When one He atom in Si$_{52}$N$_{56}$H$_{16}$ model of Si-rich a-SiN:H with 13% hydrogen content (at rest in the lowest-energy site of one cell, centered 2.74 Å from the nearest atom of the pristine glass, shortest contact He–H 2.75 Å) is calculated with r2SCAN+rVV10 (remark: the glass is a bond-switching model), the helium partial charge from Bader analysis is -0.02 e, the maximum displacement magnitude among the glass matrix atoms is 0.01 Å and the glass strain energy is 0.00 eV.
When an additional He atom in a-Ta$_{4}$N$_{5}$ (in one cell, at the highest saddle of the easiest endless path, with nearby atoms N 1.95, N 1.96, Ta 2.15, N 2.19, N 2.23, Ta 2.28, Ta 2.63, Ta 2.71 Å away) is calculated with r²SCAN (remark: a learned potential made the glass), the Bader effective charge of He is -0.07 e, the approximate partial volume of He is 7.0 Å³ and the maximum host-atom displacement (N atom) is 0.85 Å.
We ran r2SCAN+rVV10 on one He atom in amorphous Sc2O3 (at one cell's lowest site, centred 2.08 Å from the nearest atom of the undisturbed glass, closest contact He to O 2.51 Å, at rest) (remark: a learned potential made the glass; bonds of the glass change) and found that its helium partial charge from Bader analysis is -0.04 e, its maximum displacement magnitude among the glass matrix atoms is 0.98 Å, its glass strain energy is 0.10 eV and its residual deformation energy of the host after guest removal is 0.08 eV.
When one He atom in amorphous phase of La$_{2}$Si$_{2}$O$_{7}$ (at one cell's bottleneck, in a ring of 3 La, 2 Si and 5 O atoms, centred 1.85 Å from the nearest atom of the undisturbed glass, closest contact He to O 2.20 Å, at the transition state) is calculated with r2SCAN+rVV10 (remark: a learned potential made the glass), the helium partial charge from Bader analysis is -0.03 e, the maximum displacement magnitude among the glass matrix atoms is 0.35 Å and the glass strain energy is 0.17 eV.
We ran r²SCAN on an extra He atom in amorphous MoN (in one cell, at the highest saddle of the easiest endless path, with nearby atoms Mo 1.89, N 1.92, N 2.14, N 2.16, Mo 2.19, Mo 2.30, Mo 2.32 Å away) (remark: a learned potential made the glass) and found that its Bader effective charge of He is -0.10 e, its approximate partial volume of He is 4.5 Å³ and its maximum host-atom displacement (N atom) is 0.34 Å.
We ran r²SCAN on He migration by the interstitial mechanism in Ni2Al3 (P-3m1) (at the highest saddle for diffusion within the (001) plane, He next to 2 Al and 2 Ni, host Al displaced off the lattice sites) and found that its net Bader charge of helium is -0.16 e and its QTAIM atomic basin volume of He is 5.4 Å³.